Within TM, neutral V_{Ca} in tetragonal intermetallic CaLa2Pd2 (space group P4/mbm) (30 atoms per supercell, pure elements as reference) (remark: doubtful: it includes the strain energy of another functional's geometry) is found to have a formation energy of 1.5 eV.

Within HSE06+D3, a 2D slab of monoclinic ordered PtS1.5Se0.5 (space group Cm) (2 ML) is found to have a cleavage energy of 0.4 J/m².